DFT results

orthorhombic Sr<sub>2</sub>MnSnSe<sub>5</sub> (Cmc2<sub>1</sub>, #36) by r²SCAN+rVV10 => electrons per atom (filled shells, Mn 3d) 5.3, band centre from the valence band top (filled shells, Mn 3d) -2.41 eV, electrons per atom (filled shells, Sn 5s) 1.3, band centre from the valence band top (filled shells, Sn 5s) -7.59 eV, electrons per atom (filled shells, Sn 5p) 2.0, electrons per atom (filled shells, Se 4p) 5.0
rhombohedral Sc<sub>2</sub>MgAu<sub>4</sub>Ga (R-3m, #166) by r2SCAN meta-GGA => electrons per atom (filled shells, Ga 4p) 2.7, band centre from the Fermi level (filled shells, Ga 4p) -3.36 eV
monoclinic cobalt pyroarsenate (Cm, #8) by r²SCAN+U => electrons per atom (filled shells, Co 3d) 7.2, band centre from the valence band top (filled shells, Co 3d) -2.31 eV, electrons per atom (filled shells, As 4s) 0.5, band centre from the valence band top (filled shells, As 4s) -9.52 eV, electrons per atom (filled shells, As 4p) 1.2, band centre from the valence band top (filled shells, As 4p) -5.75 eV
triclinic C<sub>12</sub>H<sub>28</sub>O<sub>4</sub>P<sub>2</sub>PtS<sub>4</sub> (P-1, #2) by r²SCAN+rVV10 => electrons per atom (filled shells, Pt 5d) 8.7, band centre from the valence band top (filled shells, Pt 5d) -1.97 eV, electrons per atom (filled shells, H 1s) 0.7, band centre from the valence band top (filled shells, H 1s) -5.43 eV, electrons per atom (filled shells, C 2p) 3.0, band centre from the valence band top (filled shells, C 2p) -5.45 eV
orthorhombic VRh<sub>2</sub>Zn (Pmmm, #47) by r2SCAN meta-GGA => electrons per atom (filled shells, V 3d) 3.7, band centre from the Fermi level (filled shells, V 3d) -2.50 eV, electrons per atom (filled shells, Rh 4d) 8.5, band centre from the Fermi level (filled shells, Rh 4d) -3.06 eV, electrons per atom (filled shells, Zn 3d) 10, band centre from the Fermi level (filled shells, Zn 3d) -7.29 eV
hexagonal Ta<sub>2</sub>RhGa<sub>3</sub> (P6<sub>3</sub>/mmc, #194) by r2SCAN meta-GGA => electrons per atom (filled shells, Ga 4p) 2.3, band centre from the Fermi level (filled shells, Ga 4p) -4.31 eV
monoclinic C<sub>10</sub>H<sub>6</sub>Cl<sub>6</sub>CuN<sub>2</sub> (C2/c, #15) by r²SCAN+rVV10 => electrons per atom (filled shells, Cu 3d) 9.3, band centre from the valence band top (filled shells, Cu 3d) -2.13 eV, electrons per atom (filled shells, C 2p) 2.7, band centre from the valence band top (filled shells, C 2p) -5.55 eV, electrons per atom (filled shells, N 2p) 3.5, band centre from the valence band top (filled shells, N 2p) -5.38 eV
Zr5Ni2Sb (I4/mcm) by r2SCAN meta-GGA => electrons per atom (filled shells, Zr 4d) 3.1, band centre from the Fermi level (filled shells, Zr 4d) -1.82 eV, electrons per atom (filled shells, Ni 3d) 8.7, band centre from the Fermi level (filled shells, Ni 3d) -2.45 eV, electrons per atom (filled shells, Sb 5s) 1.5, band centre from the Fermi level (filled shells, Sb 5s) -10.32 eV
tetragonal CsRbSr<sub>2</sub>Bi<sub>2</sub> (P4mm, #99) by r²SCAN+rVV10 => electrons per atom (filled shells, Bi 6p) 4.8, band centre from the valence band top (filled shells, Bi 6p) -0.53 eV
α-trisodium phosphate (P-42<sub>1</sub>c, #114) by r2SCAN meta-GGA => electrons per atom (filled shells, P 3p) 1.1, band centre from the valence band top (filled shells, P 3p) -4.44 eV, electrons per atom (filled shells, O 2p) 5.2, band centre from the valence band top (filled shells, O 2p) -2.10 eV
tetragonal SrPt<sub>2</sub>AlGe (P4/nmm, #129) by r2SCAN meta-GGA => electrons per atom (filled shells, Pt 5d) 9.1, band centre from the Fermi level (filled shells, Pt 5d) -3.79 eV, electrons per atom (filled shells, Al 3p) 2.2, band centre from the Fermi level (filled shells, Al 3p) -3.49 eV, electrons per atom (filled shells, Ge 4s) 1.6, band centre from the Fermi level (filled shells, Ge 4s) -9.16 eV
Pt6Zn3Ga (P21/m) by r2SCAN meta-GGA => electrons per atom (filled shells, Pt 5d) 9.2, band centre from the Fermi level (filled shells, Pt 5d) -3.35 eV, electrons per atom (filled shells, Zn 3d) 10, band centre from the Fermi level (filled shells, Zn 3d) -7.33 eV, electrons per atom (filled shells, Ga 4s) 1.2, band centre from the Fermi level (filled shells, Ga 4s) -7.47 eV
orthorhombic In<sub>5</sub>Ga (Cmmm, #65) by r2SCAN meta-GGA => electrons per atom (filled shells, In 5s) 1.3, band centre from the Fermi level (filled shells, In 5s) -4.52 eV, electrons per atom (filled shells, In 5p) 1.7, band centre from the Fermi level (filled shells, In 5p) -3.63 eV, electrons per atom (filled shells, Ga 4s) 1.4, band centre from the Fermi level (filled shells, Ga 4s) -5.00 eV
YScS3 (Pnma) by r2SCAN meta-GGA => electrons per atom (filled shells, Y 4d) 1.7, electrons per atom (filled shells, Sc 3d) 1.6, electrons per atom (filled shells, S 3p) 4.8, band centre from the valence band top (filled shells, S 3p) -2.81 eV
NaPtTeO6 (P-31c) by r2SCAN meta-GGA => electrons per atom (filled shells, O 2p) 4.9, band centre from the Fermi level (filled shells, O 2p) -3.11 eV
tetragonal TaCo<sub>3</sub>In<sub>2</sub> (P4/mmm, #123) by r2SCAN meta-GGA => electrons per atom (filled shells, In 5p) 2.4, band centre from the Fermi level (filled shells, In 5p) -3.98 eV
tetragonal La<sub>2</sub>Ni<sub>4</sub>SnP<sub>3</sub> (P-4m2, #115) by r2SCAN meta-GGA => electrons per atom (filled shells, Sn 5s) 1.4, band centre from the Fermi level (filled shells, Sn 5s) -7.84 eV, electrons per atom (filled shells, Sn 5p) 2.7, electrons per atom (filled shells, P 3p) 3.8, band centre from the Fermi level (filled shells, P 3p) -4.19 eV
tetragonal Y<sub>2</sub>Ni<sub>3</sub>PdAs<sub>4</sub> (P-4m2, #115) by r2SCAN meta-GGA => electrons per atom (filled shells, Y 4d) 2.2, electrons per atom (filled shells, Ni 3d) 8.9, band centre from the Fermi level (filled shells, Ni 3d) -2.34 eV, electrons per atom (filled shells, Pd 4d) 9.1, band centre from the Fermi level (filled shells, Pd 4d) -3.85 eV, electrons per atom (filled shells, As 4s) 1.6
tetragonal Nb<sub>2</sub>CoPd (P4/mmm, #123) by r2SCAN meta-GGA => electrons per atom (filled shells, Nb 4d) 4.3, band centre from the Fermi level (filled shells, Nb 4d) -2.33 eV, electrons per atom (filled shells, Co 3d) 7.7, band centre from the Fermi level (filled shells, Co 3d) -2.55 eV, electrons per atom (filled shells, Pd 4d) 9.2, band centre from the Fermi level (filled shells, Pd 4d) -3.58 eV
tetragonal Ho<sub>2</sub>CoGa<sub>8</sub> (P4/mmm, #123) by r2SCAN meta-GGA => electrons per atom (filled shells, Ga 4p) 2.0, band centre from the Fermi level (filled shells, Ga 4p) -3.63 eV
tetragonal BaCuAgSn<sub>2</sub> (I-4m2, #119) by r2SCAN meta-GGA => electrons per atom (filled shells, Sn 5s) 1.6, band centre from the Fermi level (filled shells, Sn 5s) -7.32 eV, electrons per atom (filled shells, Sn 5p) 3.4, band centre from the Fermi level (filled shells, Sn 5p) -2.31 eV
RbCr2F12 (P1) by r²SCAN+U+rVV10 => electrons per atom (filled shells, Rb 4p) 6.0, band centre from the Fermi level (filled shells, Rb 4p) -7.36 eV, electrons per atom (filled shells, Cr 3d) 3.6, band centre from the Fermi level (filled shells, Cr 3d) -5.24 eV, electrons per atom (filled shells, F 2p) 5.4, band centre from the Fermi level (filled shells, F 2p) -3.24 eV
monoclinic Ba<sub>2</sub>SbAs (Cm, #8) by r²SCAN+rVV10 => electrons per atom (filled shells, As 4s) 1.8, band centre from the Fermi level (filled shells, As 4s) -10.37 eV, electrons per atom (filled shells, As 4p) 4.5, band centre from the Fermi level (filled shells, As 4p) -2.27 eV
tetragonal KAgSe (P4/nmm, #129) by r²SCAN+rVV10 => electrons per atom (filled shells, K 3p) 6.0, band centre from the valence band top (filled shells, K 3p) -14.06 eV, electrons per atom (filled shells, Ag 4d) 9.9, band centre from the valence band top (filled shells, Ag 4d) -3.57 eV, electrons per atom (filled shells, Se 4p) 5.1, band centre from the valence band top (filled shells, Se 4p) -2.17 eV